Calculated properties

acetylacetonate loss Ir(acac)(CO)₂* → Ir(CO)₂* + acac* over Ir(211) carrying a preadsorbed H layer of 5.5 per nm², 1.82 nm² cell, acac: acetylacetonate
functional: harmonic transition-state theory on r²SCAN+rVV10//rev-vdW-DF2
remark: the same calculation in rev-vdW-DF2 missed its lab check on clean surfaces' barriers; may be too fast, as any rise to the separated fragments isn't counted
base-10 logarithm of the reaction probability per incident gas molecule at 300 °C, if not blocked by the layer: 0.0

ABC-type thermal ALD of Ni on Ni(111) (A = Ni(acac)2, B = NH₃, C = H₂), doses: 10 Pa for 2 s then 100 Pa for 10 s then 100 Pa for 10 s, with 5 s purges, acac: acetylacetonate
functional: a mean-field microkinetic model on RPBE//rev-vdW-DF2 (worse than guessing on published processes)
remark: this model missed its lab check; the model has no sink for the precursor's carbon, so any that stays limits growth; no growth of Ni; that may be false, as this functional puts deposition too far uphill
net areal density of Ni atoms added per cycle at 100 °C: 0.00 atoms/nm²
net areal density of Ni atoms added per cycle at 200 °C: 0.00 atoms/nm²
net areal density of Ni atoms added per cycle at 300 °C: 0.00 atoms/nm²
net areal density of Ni atoms added per cycle at 400 °C: 0.00 atoms/nm²

wurtzite GaN in P63mc, Mn on Ga's site next to interstitial H, charge 0, spin 5/2, about C3v symmetry, nucleus: N with 4 Ga at 1.99 to 2.00 Å and 1 Mn at 2.46 Å, 2.46 Å from the atom with the most spin
functional: hybrid DFT (HSE06)
¹⁴N principal hyperfine coupling constant (smallest in magnitude): 4.59 MHz
intermediate-magnitude principal value of the ¹⁴N hyperfine tensor: 4.59 MHz
¹⁴N HFC tensor principal value of greatest magnitude: 6.03 MHz
core-polarization contribution to the ¹⁴N isotropic hyperfine coupling constant: -0.50 MHz

SiO₂(101̄0) (α-quartz) hydroxylated with 7.6 vicinal silanols per nm², surface O atom (bonded to Si, and to Al of the adsorbate; accepting an H bond from O; 0.3 Å below the adsorbate-free surface's top heavy atom) beside the adsorbed product of the step O-H* + AlMe3 → O-AlMe2* + CH4, adsorbate coverage of 0.76 per nm²
functional: HSE06 ΔSCF on r²SCAN+rVV10 geometries
remark: its lab check passed, but had no case like this; the product may have lower forms
O 1s core-level binding energy (CLBE, from the surface's pre-adsorption vacuum level, aligned to one measured peak): 536.95 eV
O 1s binding energy shift relative to the substrate peak: -1.14 eV

CH₃CHOH on the (0001) surface of ruthenium precovered with 2.9 CH₂CHCH₂ species per nm², surface cell area 1.02 nm²
functional: rev-vdW-DF2
q_Bader(ads): -0.32 e
change in work function due to adsorption: -0.14 eV
ω_max of the adsorbate (harmonic): 3385 cm^-1

amorphous oxide with a metal composition of In:Ga:Zn = 1:2:1, O atom (bonded to 1 In, 1 Ga and 1 Zn at 1.85 to 2.11 Å), non-defective cell, melt-quench realization 6
functional: r²SCAN with semicore states
remark: such values missed their lab check; a learned potential made the glass
¹⁷O QCC (C_Q): 5.36 MHz

a-Ga-Zn-O (cation ratio Ga:Zn = 2:1), Ga atom (neighbours O at 1.79, 1.90, 1.90 and 1.94 Å; nearest metal Ga at 3.09 Å; 4.75 Å from the defect) at an O vacancy (charge +1; the missing O was bonded to 2 Ga and 1 Zn; nearest metals Ga at 1.7 Å, Ga at 1.7 Å, Zn at 2.1 Å, Zn at 3.6 Å and Zn at 3.8 Å)
functional: HSE06 on r²SCAN geometries
remark: a learned potential made the glass; this form is never the stable one in HSE06
l = 0 component of the spin population in the atom's PAW augmentation sphere: 0.001 electrons
on-site p spin magnetisation within the PAW radius: 0.002 electrons
d-orbital spin population in the atom's PAW sphere: 0.000 electrons

homogeneous gas-phase protolytic reaction between Ta(CH₃)₃Cl₂ and CH₃OH producing Ta(CH₃O)(CH₃)₃Cl and HCl
functional: PBE0-D3(BJ)//ωB97X-D3(BJ)
remark: the same calculation in ωB97M-V missed its lab check on transition metals' reaction enthalpies
298 K reaction enthalpy: -11.3 kJ/mol

amorphous oxide with a metal composition of In:Ga:Zn = 3:2:1, O atom (bonded to 2 In and 2 Ga; 3.83 Å from the defect) at an O vacancy (charge +2; the missing O was bonded to 1 In and 2 Ga; nearest metals In at 2.2 Å, Ga at 2.4 Å, Ga at 3.2 Å, In at 3.7 Å and Ga at 3.8 Å)
functional: LAK on r²SCAN geometries
remark: such values missed their lab check; a learned potential made the glass
¹⁷O QCC (C_Q): 2.89 MHz

antipolar Pbca polymorph of ZrO₂ co-substituted with lanthanum (6.25% of metal sites) and scandium (6.25% of metal sites) and compensated by oxygen vacancies (3.12% of oxygen sites), unstressed, disorder represented by a single Zr₂₈La₂Sc₂O₆₂ quasirandom cell
functional: r²SCAN+rVV10
effective coordination number of oxygen: 3.3
average bond distance of O to its bonded neighbors: 2.147 Å

clean (1̄11) facet of m-ZrO₂, band of the rock of CH3 bonded to Si (the higher in wavenumber of 2 such; 3 modes per cell) at the reacting site after the step SiMe3(NMe2) → SiMe3* + NMe2*, cell area 1.3 nm²
functional: r²SCAN+rVV10
remark: such values missed their lab check in r2SCAN+rVV10; the product may have lower forms
minimum harmonic wavenumber among the band's modes: 826 cm^-1
highest harmonic normal-mode frequency within the band: 851 cm^-1
harmonic IR band position for out-of-plane polarization: 837 cm^-1
infrared absorption wavenumber (harmonic approx., in-plane field): 846 cm^-1

gallium arsenide (GaAs) in F4̄3m, cubic, B replacing Ga at a full screw dislocation, Burgers vector 1/2⟨110⟩, line along ⟨110⟩, core structure: glide set, reconstructed with a double period, one defect per 16.0 Å of line
functional: HSE06 on r²SCAN geometries
remark: the same calculation in r2SCAN missed its lab check in Si
Eb to the dislocation (Eb > 0 attractive), EF − E_VBM = 0.17 eV: 0.28 eV
Eb to the dislocation (Eb > 0 attractive), EF − E_VBM = 1.16 eV: 0.40 eV

reaction MoO2(acac)2* → MoO2(acac)* + acac* on Mo(321) precovered with 9.0 NH per nm², 1.67 nm² cell, acac: acetylacetonate
functional: harmonic transition-state theory on optB88-vdW//rev-vdW-DF2
remark: the same calculation in rev-vdW-DF2 missed its lab check on clean surfaces' barriers; the barrier may be far too high, as the path may not begin at the reactant's lowest pose; the surface itself rearranges; the layer rearranges into a higher form than its reference, and a lower one may exist; the search may have missed a lower arrangement of the layer; any barrier to entering the layer is left out; only an estimate, as no saddle converged; may be too fast, as any rise to the separated fragments isn't counted
base-10 logarithm of the reaction probability per incident gas molecule at 300 °C, if not blocked by the layer: 0.0

bare monoclinic HfO2(-111), C atom (bonded to H, 2 C and Co; one of 5 alike) of intact adsorbed CoCp(CO)2, coverage 0.76 per nm²
functional: r²SCAN ΔSCF on r²SCAN+rVV10 geometries
remark: not checked against measurements
core-level C 1s binding-energy shift (relative to C bonded to H, 2 C and Co in gaseous CoCp(CO)2): -1.16 eV
initial-state part of the C 1s shift (relative to C bonded to H, 2 C and Co in gaseous CoCp(CO)2): -0.05 eV
final-state (screening) part of the C 1s shift (relative to C bonded to H, 2 C and Co in gaseous CoCp(CO)2): -1.11 eV

rhombohedral lanthanum aluminate, (Hᵢ + Vac_O) complex, charge +1, atom: Al with 5 O at 1.83 to 1.88 Å, 2.0 Å from the defect
functional: r²SCAN ΔSCF
remark: such values missed their lab check, which had only other elements; the H fills the vacancy
Al 2p core-electron binding energy shift (ΔCEBE) relative to the pristine lattice: 0.16 eV
Al 2p BE shift due to initial-state effects, relative to the perfect lattice: 0.25 eV
ΔEB(Al 2p) due to final-state effects (vs. the pristine host): -0.09 eV

hydroxylated (0001) surface of α-Al₂O₃ with a bridging OH density of 15.3 nm⁻², N atom (in a molecule with no bond to the surface; bonded to 2 C and Mo; one of 2 alike) of intact adsorbed Mo(NtBu)2(NMe2)2, adsorbate coverage of 0.73 per nm²
functional: r²SCAN+rVV10
N–C bond length: 1.45 Å
N–Mo bond length: 1.97 Å
height along the surface normal, measured from the adsorbate-free slab's topmost heavy atom: 3.3 Å

amorphous oxide with a metal composition of In:Ga:Zn = 1:1:4, O atom (bonded to 1 In and 3 Zn; to 1 In and 2 Zn without the defect; 2.68 Å from the defect) at interstitial H (charge -1; as H on metal; nearest metals Zn at 1.9 Å, In at 1.9 Å, Zn at 2.2 Å, Zn at 2.5 Å and Zn at 3.2 Å)
functional: LAK on r²SCAN geometries
remark: such values missed their lab check; a learned potential made the glass; usually not the lowest form at this charge; includes a lasting rearrangement of the glass
¹⁷O QCC (C_Q): -2.19 MHz

gas-phase Fe(C₄H₆)⁺ production via e⁻ + Fe(C₆H₆)(C₄H₆) → Fe(C₄H₆)⁺ + C₆H₆ + 2e⁻, ligand: butadiene
functional: ωB97M-V//ωB97X-D3(BJ)
remark: not checked against measurements; the double hybrid and the other functionals disagree
thermochemical threshold at 0 K: 7.90 eV

gas-phase protolysis Rh(hfac)(CO)2 + CH3CH(CH3)OH → Rh(CH3CH(CH3)O)(CO)2 + Hhfac, Hhfac: hexafluoroacetylacetone (enol), hfac: hexafluoroacetylacetonate
functional: ωB97M-V//ωB97X-D3(BJ)
ratio of the Eckart tunneling-corrected to the uncorrected rate constant for the highest TS at 100 °C: 1
ratio of the Eckart tunneling-corrected to the uncorrected rate constant for the highest TS at 200 °C: 1
ratio of the Eckart tunneling-corrected to the uncorrected rate constant for the highest TS at 300 °C: 1
ratio of the Eckart tunneling-corrected to the uncorrected rate constant for the highest TS at 400 °C: 1

isolated Co_ad on Cl:Si(100)-(2×1) (one Si–Cl bond per dimer atom)
functional: transition-state theory on HSE06//r²SCAN+rVV10 with r²SCAN+rVV10's prefactor
remark: the same calculation in r2SCAN+rVV10 missed its lab check on barriers; it lies within the top layers, so is no ordinary adatom; the saddle lies beneath the surface; functionals disagree on its spin
per-path rate constant for hopping in the lowest-barrier direction at 25 °C: 0.63 s⁻¹
per-path rate constant for hopping in the lowest-barrier direction at 100 °C: 240 s⁻¹
per-path rate constant for hopping in the lowest-barrier direction at 250 °C: 210000 s⁻¹
per-path rate constant for hopping in the lowest-barrier direction at 400 °C: 9.1e+06 s⁻¹

aluminum nitride (AlN), (Zr_Al + Zr_Al) complex, charge +1, spin 1/2, about Cs symmetry, nucleus: Zr with 4 N at 2.04 to 2.09 Å, part of the defect and with the most spin, mean of 2 alike
functional: r²SCAN on HSE06 geometries
remark: hardly checked against measurements for such a metal; much of the isotropic part may be the PAW potential's error; the isotropic part is numerically unsure by about 3 MHz; the orbital term is left out, and may be large; the isotropic part lacks core polarization; in a test radical the isotropic part was over 25% off the all-electron value
⁹¹Zr Fermi contact term A_iso: -29.8 MHz

dissociation of adsorbed SiHCl₃ into adsorbed SiHCl₂ and Cl on the Si-terminated C54-TiSi₂(111) surface precovered with 8.8 CH₃/nm², surface cell area 1.36 nm²
functional: optB88-vdW//rev-vdW-DF2
remark: the same calculation in rev-vdW-DF2 missed its lab check on clean surfaces' barriers; the surface itself rearranges; the layer rearranges into a higher form than its reference, and a lower one may exist; may include a further rebuilding of the surface; a lower path may have been missed
barrier height from the adsorbed reactant to the transition state: 2.25 eV
TS energy vs. gas-phase reactant: 1.75 eV

β-Si3N4(0001) with 6.0 NH2 and 6.0 NH per nm², band of the bend of NH bonded to two Si (the 3rd highest in wavenumber of 3 such; one mode per cell) at the reacting site after the step N-H* + SiMe3Cl → N-SiMe2Cl* + CH4, 1.5 nm² cell
functional: HSE06-D3(BJ)
remark: not checked against measurements; the product may have lower forms
integrated IR absorption intensity per cell, polarised along the surface normal: 0.0 km/mol

a-In-Zn-O (cation ratio In:Zn = 2:1), O atom (bonded to 3 In and 2 Zn; 3.61 Å from the defect) at interstitial H (charge -1; as H on metal; nearest metals In at 1.8 Å, Zn at 2.2 Å, Zn at 2.5 Å, In at 2.7 Å and In at 3.0 Å)
functional: DFT (r2SCAN)
remark: such values missed their lab check; a learned potential made the glass; usually not the lowest form at this charge; includes a lasting rearrangement of the glass
¹⁷O QCC (C_Q): 3.62 MHz
EFG asymmetry parameter η: 0.54

one added water molecule (whole or as two hydroxyls) in amorphous Ga-Zn oxide (Ga:Zn = 1:1), at a site beside a void where it rests at charge 0 as two hydroxyls, with O bonded to Zn at 2.01 Å, Zn at 2.04 Å, Zn at 2.07 Å, and O bonded to Zn at 1.95 Å, Zn at 1.97 Å, Zn at 2.15 Å, Fermi level at the conduction band minimum, against water vapour
functional: DD-PBE0
remark: a learned potential made the glass; not checked against measurements, and a related check on crystals missed; without dispersion; one site in one model; includes a lasting rearrangement of the glass
energy of formation for charge state 0: -1.49 eV

N-doped ZnTe (F-43m, 2.8×10²⁰ cm⁻³, 1.56% of Te sites substituted), non-SOC calculation, ordered array of charge-neutral dopants, undoped r2SCAN+rVV10 cell parameters
functional: DFT (r2SCAN)
remark: not checked against measurements
energy separation of the L valley from the lowest conduction band minimum in the undoped crystal: 0.355 eV
L-valley energy relative to the conduction band edge (doped minus undoped): 0.323 eV

amorphous In-Zn oxide (In:Zn = 1:2), Zn atom (bonded to 4 O; to 5 O without the defect; 3.53 Å from the defect) at interstitial H (charge -1; as a hydroxyl; nearest metals Zn at 2.7 Å, In at 2.7 Å, Zn at 2.8 Å, Zn at 3.1 Å and Zn at 3.1 Å)
functional: LAK on r²SCAN geometries
remark: such values missed their lab check; a learned potential made the glass; it may ionize in a larger cell; metals trap two of the electrons, and in HSE06 such forms are almost never as stable as charge +1; includes a lasting rearrangement of the glass
⁶⁷Zn quadrupole coupling C_Q (eQV_zz/h): -9.8 MHz

initially clean Al(110) with 4.4 Br atoms added per nm², recoil ejection of AlBr from the surface, outward-normal kick to the whole AlBr group incl. shared ligands, 7 Al-Al and 1 Br-Al bonds to the surface, Al 2.40 Å below the highest atom, 0.90 nm² cell, 0 K, single trajectory at 2.917 eV recoil
functional: r²SCAN molecular dynamics
restoring force on AlBr at 280.56 fs: 0.29 eV/Å

amorphous oxide with a metal composition of In:Ga:Zn = 2:1:2, O atom (bonded to 2 In and 1 Zn; 2.98 Å from the defect) at an O vacancy holding one H (charge -1; as H on metal; the missing O was bonded to 3 In and 1 Zn; nearest metals In at 1.8 Å, In at 2.2 Å, Zn at 2.2 Å, In at 2.3 Å and Zn at 3.7 Å)
functional: LAK on r²SCAN geometries
remark: such values missed their lab check; a learned potential made the glass; it may ionize in a larger cell; metals trap two of the electrons, and in HSE06 such forms are almost never as stable as charge +1
¹⁷O QCC (C_Q): 3.72 MHz

TaI₂/Al₃Ta(110) (Al-terminated, Al precoverage 17.2 nm⁻²), surface cell area 1.4 nm²
functional: rev-vdW-DF2
remark: the surface itself rearranges; an adsorbed state may be short-lived
q_Bader(ads): -1.35 e
change in work function due to adsorption: 0.39 eV
ω_max of the adsorbate (harmonic): 190 cm^-1

Be-Si co-doped h-BN-like GaN (16.7% Be, 16.7% Si of cation sites), constrained to be planar, unstressed, disorder represented by a single Ga₃₂Be₈Si₈N₄₈ quasirandom cell
functional: r²SCAN+rVV10
volume per cation: 20.59 Å3
ratio of the c to the a lattice parameter: 1.469

4H-silicon carbide, Ptᵢ, 4H structure, net charge -2
functional: DFT (r2SCAN)
remark: such values missed their lab check; the frozen core may make Si's shifts 10 to 20% too large
initial-state Si 2p BE shift vs. pristine bulk (one atom, 3.4 Å from defect center): -1.09 eV
initial-state Si 2p BE shift vs. pristine bulk (one atom, 3.5 Å from defect center): -1.06 eV